Simulation summary

(10-10)-oriented GaN functionalized with a single NH2 at every surface Ga site and a single H at every surface N site, reaction N-GaMe2* + NH3 + NH3 → N-GaMe(NH2)* + CH4 + NH3 (co-reactant's ligand exchange; following N-H* + GaMe3 → N-GaMe2* + CH4; the grafted Ga is bonded to one N and one NH2 of the surface), 0.99 nm² supercell
functional: r²SCAN+rVV10
H-N distance at the transition state (a bond that the reaction forms): 1.03 Å
H-C distance at the transition state (a bond that the reaction forms): 1.42 Å
Ga-N distance at the transition state (a bond that the reaction forms): 1.88 Å
N-H distance at the transition state (a bond that the reaction breaks, shorter of two): 1.33 Å
N-H distance at the transition state (a bond that the reaction breaks, longer of two): 2.02 Å
Ga-C distance at the transition state (a bond that the reaction breaks): 2.24 Å

uncovered Ta(110) surface, reaction NMe2* + H* → HNMe2 (ligand's removal by adsorbed hydrogen; following HNMe2 → NMe2* + H*), 1.23 nm² surface cell
functional: r²SCAN+rVV10
H-N distance at the transition state (a bond that the reaction forms): 1.41 Å
H-Ta distance at the transition state (a bond that the reaction breaks, shortest of 3): 2.00 Å
H-Ta distance at the transition state (a bond that the reaction breaks, longest of 3): 2.64 Å
N-Ta distance at the transition state (a bond that the reaction breaks, shorter of two): 2.12 Å
N-Ta distance at the transition state (a bond that the reaction breaks, longer of two): 3.91 Å
lower bound on the transition state's imaginary frequency: 1350 cm-1